Calculated properties

DFT-r2SCAN predicts that the point defect Sb_Co in Co2FeSi (#225) (1-in-16 replacement) has a substitutional energy of 5.71 eV.

r2SCAN+D3(BJ)-ATM gives the point defect Cl_Se (site 3 of 3) in ordered CdSe0.75Te0.25 (#6) (1-in-12 replacement) (remark: doubtful: it includes the strain energy of another functional's geometry) a substitutional energy of 0.50 eV.

DFT-PBEsol predicts that Cl substituting for Se in AgZn2GaSe4 (I-42m) (1 in 16) has a substitutional energy of 0.79 eV.

DFT-r2SCAN predicts that the point defect Ge_Al (site 2 of 2) in defect chalcopyrite HgAl2S4 (1-in-16 replacement) has a substitutional energy of 3.46 eV.

r2SCAN+SOC gives the point defect Ga_Ge (site 2 of 2) in Ge2Si3C3 (#6) (1-in-8 replacement) (remark: doubtful: it includes the strain energy of another functional's geometry) a substitutional energy of -1.36 eV.

DFT (LDA) gives the point defect Ga_B in V5BGe3 (#193) (1-in-4 replacement) (remark: doubtful: it includes the strain energy of another functional's geometry) a substitutional energy of 2.04 eV.

DFT-r2SCAN gives the point defect Pb_Rh in KRhTe2 (#166) (1-in-7 replacement) a substitutional energy of 0.88 eV.

DFT-HSE06 predicts that Se substituting for O in Hf2O (Pnnm) (1 in 8) has a substitutional energy of 4.73 eV.